{"formula": "the hcp Ru(0001) / CsCl-type RhAl(110) junction", "case": "listed from the bottom up, matched at 15:8 surface cells, strained by up to 1.9%, close-packed rows parallel", "xc": "r²SCAN + Landauer transport", "remark": "this method missed its lab check on sharp joins of pure metals; an idealized interface", "specific resistance [fΩ m²]": 3.04, "mean electron reflection probability (incident from the lower Ru) [%]": 86.6, "mean electron reflection probability (incident from the upper RhAl) [%]": 48.4, "Landauer conductance per area [×10¹⁵ S/m²]": 0.2223}
{"formula": "amorphous Ga2O3", "case": "Ga atom (bonded to 4 O; 2.91 Å from the defect) at interstitial H (charge -1; as H on metal; nearest metals Ga at 1.5 Å, Ga at 2.9 Å, Ga at 2.9 Å, Ga at 3.0 Å and Ga at 3.0 Å)", "xc": "LAK on r²SCAN geometries", "remark": "such values missed their lab check; a learned potential made the glass; usually not the lowest form at this charge; includes a lasting rearrangement of the glass", "quadrupole coupling C_Q of ⁷¹Ga [MHz]": -17.2}